First-principles data

| formula | system | theory | remark | core-level Zr 3d5/2 binding-energy shift (relative to the substrate's own line) [eV] |
|---|---|---|---|---|
| hydroxylated monoclinic ZrO2(-111) surface (4.5 bridging OH/nm²) | surface Zr atom (bonded to 6 O, and to N of the adsorbate; 1.5 Å below the adsorbate-free surface's top heavy atom) beside intact adsorbed SiMe3(NMe2), θ = 0.75 nm⁻² | PBEsol ΔSCF on r2SCAN+rVV10 geometries | its lab check passed, but had no case like this; a bond of the surface opens; less sure for a transition metal in a compound | -0.09 |